Calculations on a Br atom (bonded to H, and to Si of the surface) of intact adsorbed HBr on bare (0001)-oriented β-Si3N4 surface (surface concentration Γ = 0.67 nm⁻²) with r2SCAN ΔSCF on r2SCAN+rVV10 geometries (remark: its lab check passed, but had no case like this; the surface is metastable, as it has a lower form; at best metastable, as a reacted form is lower) yield a binding energy Eb of the bromine 3d5/2 level with respect to the vacuum level of the surface without adsorbates (calibrated to one measured line) of 77.47 eV.
With HSE06 ΔSCF on r2SCAN+rVV10 geometries, we obtain for a Br atom (bonded to Al) of intact adsorbed AlBr3 on α-cristobalite SiO2(101) slab with single (Q3) silanols at a coverage of 4.9 nm⁻² (surface concentration Γ = 0.61 nm⁻²) (remark: its lab check passed, but had no case like this) a binding energy Eb of the bromine 3d5/2 level with respect to the vacuum level of the surface without adsorbates (calibrated to one measured line) of 74.90 eV.
With HSE06 ΔSCF on r2SCAN+rVV10 geometries, we obtain for a Br atom (in Br3Hf; bonded to Hf) of reacted HfBr4 (split into Br3Hf (on Hf and O) and Br (on Hf)) on hydroxylated (-111) surface of monoclinic HfO2 with 2.3 terminal and 2.3 bridging OH groups per nm² (surface concentration Γ = 0.76 nm⁻²) (remark: its lab check passed, but had no case like this; other products may be lower) a binding energy Eb of the bromine 3d5/2 level with respect to the vacuum level of the surface without adsorbates (calibrated to one measured line) of 74.03 eV.
Calculations on a Br atom (bonded to Ti, and to Cu of the surface; one of 2 alike) of intact adsorbed TiBr4 on bare Cu(111) (coverage 1.14 per nm²) with r2SCAN ΔSCF on r2SCAN+rVV10 geometries (remark: its lab check passed, but had no case like this) yield a Br 3d5/2 BE (vs. EF, one-point calibration to experiment) of 68.87 eV.
With r2SCAN ΔSCF on r2SCAN+rVV10 geometries, we obtain for a Br atom (in Br2Si; bonded to Si, and to Ir of the surface) of reacted SiBr4 (split into Br2Si (on Ir) and 2 × Br (on Ir)) on bare Ir(111) slab (surface concentration Γ = 0.98 nm⁻²) (remark: its lab check passed, but had no case like this; other products may be lower) a Br 3d5/2 BE (vs. EF, one-point calibration to experiment) of 68.96 eV.
With r2SCAN ΔSCF on r2SCAN+rVV10 geometries, we obtain for a Br atom (bonded to H, and to Ru of the surface) of intact adsorbed HBr on bare (110) face of RuAl (surface concentration Γ = 1.00 nm⁻²) (remark: its lab check passed, but had no case like this; at best metastable, as a reacted form is lower) a Br 3d5/2 BE (vs. EF, one-point calibration to experiment) of 70.75 eV.
With r2SCAN ΔSCF on r2SCAN+rVV10 geometries, we obtain for a Br atom (in Br3Hf; bonded to Hf; one of 3 alike) of reacted HfBr4 (split into Br3ClHf (with Cl from the slab, with no bond to the surface) and Br (on Si)) on Cl-terminated Si(100)-(2×1) (one Cl per dimer atom) (surface concentration Γ = 0.85 nm⁻²) (remark: its lab check passed, but had no case like this; other products may be lower) a binding energy Eb of the bromine 3d5/2 level with respect to the vacuum level of the surface without adsorbates (calibrated to one measured line) of 75.29 eV.
With RPBE ΔSCF on r2SCAN+rVV10 geometries, we obtain for a Br atom (in BrSi; bonded to Si) of reacted SiBr4 (split into BrSi (on Ru) and 3 × Br (on Ru)) on bare Ru(0001) slab (surface concentration Γ = 0.99 nm⁻²) (remark: its lab check passed, but had no case like this; other products may be lower) a Br 3d5/2 BE (vs. EF, one-point calibration to experiment) of 69.17 eV.